DFT results

Q: What does DFT (r2SCAN) give for NbW [No. 166]?
A: The formation energy is 0.44 eV per atom.

Q: What does hybrid DFT (HSE06) give for K2NiO4Pb [No. 10] (spins ferromagnetic) (remark: doubtful: it includes the strain energy of another functional's geometry)?
A: The formation energy is -1.23 eV per atom.

Task: estimate the rVV10 result for C20H16 [No. 2] (at 4.5 GPa) (remark: doubtful: the cell isn't fully relaxed).
Answer: mean electron effective mass 3.13 electron masses

Task: estimate the DFT-PBEsol result for Al2As4Ca2Sr [No. 12] (+6.75% shear strain between [001] and [010]).
Answer: mean distance to the nearest neighbour 2.633 Å, shortest distance from As to its first shell of neighbours 2.432 Å and longest distance from As to its first shell of neighbours 2.578 Å

Task: estimate the DFT-PBEsol result for ordered Hf0.5Zr0.5OSe [No. 25] (at 4 GPa) (remark: without LO-TO splitting).
Answer: highest zone-center phonon frequency 523 cm⁻¹

Q: What does DFT (r2SCAN) give for BaFNaTe [No. 129] (remark: doubtful)?
A: The hole mass (harmonic mean over directions) is 0.813 m_e.

Q: What does hybrid DFT (HSE06) give for NaNCO [Cmcm] (on the lattice of AgNCO)?
A: The calculated smallest direct gap is 6.430 eV.

Task: estimate the GAM result for Ti4C2AsSe [P-6m2].
Answer: formation energy -0.45 eV per atom

Q: What does DFT-PBEsol give for Au4Ga3Sb3 [No. 156] (remark: without LO-TO splitting)?
A: The highest zone-center phonon frequency is 167 cm⁻¹.

Q: What does hybrid DFT (HSE06) give for Al5N2P2Sb [No. 160] (on the lattice of Ga5N2P2Sb)?
A: The calculated band gap is 0.00 eV.

Task: estimate the DFT (LDA) result for PtAg3Cu4 [Pmm2] (+1.5% biaxial strain in the (100) plane).
Answer: density of states within about 0.2 eV of the Fermi level 0.246 states/eV per atom

Task: estimate the SOGGA11 result for C5NbSi2Ti2 [No. 156].
Answer: density of states within about 0.2 eV of the Fermi level 0.383 states/eV per atom